DFT results

According to an optimally tuned hybrid (PBE-based), zinc-blende magnesium selenide (F-43m) has a SR exact-exchange weight from optimal tuning of 43.6 % and a spread Ω of the Wannier function used in the optimal tuning of 2.15 Å².

At the an optimally tuned hybrid (PBE-based) level, chalcopyrite AgGaSe2 (I-42d) shows a SR exact-exchange weight from optimal tuning of 30.8 % and a spread Ω of the Wannier function used in the optimal tuning of 2.44 Å².

According to an optimally tuned hybrid (PBE-based), β-magnesium molybdate has a SR exact-exchange weight from optimal tuning of 24.5 % and a spread Ω of the Wannier function used in the optimal tuning of 1.04 Å².

At the an optimally tuned hybrid (PBE-based) level, CuNbO$_3$ (C2) shows a SR exact-exchange weight from optimal tuning of 32.0 % and a spread Ω of the Wannier function used in the optimal tuning of 0.87 Å².

According to an optimally tuned hybrid (PBE-based), Ag$_2$SiTe$_4$Zn (I-4) has a SR exact-exchange weight from optimal tuning of 31.9 % and a spread Ω of the Wannier function used in the optimal tuning of 3.14 Å².

According to an optimally tuned hybrid (PBE-based), O$_{31}$SSi$_8$Zn$_{16}$ (P1) has a SR exact-exchange weight from optimal tuning of 35.9 % and a spread Ω of the Wannier function used in the optimal tuning of 1.78 Å².

According to an optimally tuned hybrid (PBE-based), BaSiN2 (Cmce) has a SR exact-exchange weight from optimal tuning of 22.5 % and a spread Ω of the Wannier function used in the optimal tuning of 2.40 Å².

According to an optimally tuned hybrid (PBE-based), CaIn$_2$Se$_4$ (R-3m) has a SR exact-exchange weight from optimal tuning of 38.5 % and a spread Ω of the Wannier function used in the optimal tuning of 2.33 Å².

At the an optimally tuned hybrid (PBE-based) level, MgBe2Te3 (Cc) shows a SR exact-exchange weight from optimal tuning of 41.3 % and a spread Ω of the Wannier function used in the optimal tuning of 2.82 Å².

According to an optimally tuned hybrid (PBE-based), stibnite-type BiSbSe$_3$ has a SR exact-exchange weight from optimal tuning of 22.2 % and a spread Ω of the Wannier function used in the optimal tuning of 3.76 Å².

At the an optimally tuned hybrid (PBE-based) level, rock-salt LiBr (Fm-3m) shows a SR exact-exchange weight from optimal tuning of 48.0 % and a spread Ω of the Wannier function used in the optimal tuning of 1.74 Å².

At the an optimally tuned hybrid (PBE-based) level, AlAsO$_4$ (aluminum arsenate) (I-4) shows a SR exact-exchange weight from optimal tuning of 35.3 % and a spread Ω of the Wannier function used in the optimal tuning of 1.40 Å².

At the an optimally tuned hybrid (PBE-based) level, GaSiTe (R-3m) shows a SR exact-exchange weight from optimal tuning of 32.1 % and a spread Ω of the Wannier function used in the optimal tuning of 2.10 Å².

According to an optimally tuned hybrid (PBE-based), BaSrZr2O6 (P4/mmm) has a SR exact-exchange weight from optimal tuning of 25.5 % and a spread Ω of the Wannier function used in the optimal tuning of 1.53 Å².

At the an optimally tuned hybrid (PBE-based) level, Ag$_2$CdGa$_2$S$_8$Zn$_3$ (P1) shows a SR exact-exchange weight from optimal tuning of 30.1 % and a spread Ω of the Wannier function used in the optimal tuning of 2.16 Å².

According to an optimally tuned hybrid (PBE-based), Mg2AuInTe4 (I-42m) has a SR exact-exchange weight from optimal tuning of 33.0 % and a spread Ω of the Wannier function used in the optimal tuning of 7.47 Å².

At the an optimally tuned hybrid (PBE-based) level, CdMg$_2$Te$_5$Zn$_2$ (C2) shows a SR exact-exchange weight from optimal tuning of 38.4 % and a spread Ω of the Wannier function used in the optimal tuning of 3.01 Å².

According to an optimally tuned hybrid (PBE-based), Ag$_2$ZnSnS$_4$ (silver zinc tin sulfide) (I-4) has a SR exact-exchange weight from optimal tuning of 27.2 % and a spread Ω of the Wannier function used in the optimal tuning of 2.19 Å².

According to an optimally tuned hybrid (PBE-based), Cu2TiSe3 (C2/m) has a SR exact-exchange weight from optimal tuning of 26.5 % and a spread Ω of the Wannier function used in the optimal tuning of 2.55 Å².

According to an optimally tuned hybrid (PBE-based), tetragonal Cu2InBSe4 (I-4, No. 82) has a SR exact-exchange weight from optimal tuning of 25.9 % and a spread Ω of the Wannier function used in the optimal tuning of 4.67 Å².

At the an optimally tuned hybrid (PBE-based) level, chalcopyrite CuGaTe2 (I-42d) shows a SR exact-exchange weight from optimal tuning of 27.7 % and a spread Ω of the Wannier function used in the optimal tuning of 7.12 Å².

At the an optimally tuned hybrid (PBE-based) level, KSb2Se4 (P-1) shows a SR exact-exchange weight from optimal tuning of 27.7 % and a spread Ω of the Wannier function used in the optimal tuning of 2.46 Å².

At the an optimally tuned hybrid (PBE-based) level, Ag$_2$O$_{11}$Te$_4$ (P-1) shows a SR exact-exchange weight from optimal tuning of 44.8 % and a spread Ω of the Wannier function used in the optimal tuning of 0.70 Å².

According to an optimally tuned hybrid (PBE-based), stannite-type CuGaS$_4$Zn$_2$ has a SR exact-exchange weight from optimal tuning of 29.4 % and a spread Ω of the Wannier function used in the optimal tuning of 2.09 Å².